DFT results

## wurtzite AlN in P63mc, B on Al's site next to C on N's site, charge +2, spin 1/2, about Cs symmetry, nucleus: Al with 3 N at 1.85 to 1.89 Å and 1 C at 2.33 Å, 2.33 Å from the atom with the most spin, mean of 2 alike
DD-PBE0 on HSE06 geometries results
remark: the isotropic part lacks core polarization
²⁷Al Fermi contact coupling A_iso: 17.0 MHz
²⁷Al dipolar hyperfine coupling b (A∥ = a_iso + 2b): 7.38 MHz